First-principles data

Calculations on ordered Hf$_{0.5}$Zr$_{0.5}$O$_{2}$ in I-4m2, No. 119 with r2SCAN yield a theoretical density of 6.51 g/cc, an energy above the convex hull of competing phases of 41 meV atom⁻¹ and a cohesive energy of 7.63 eV/atom.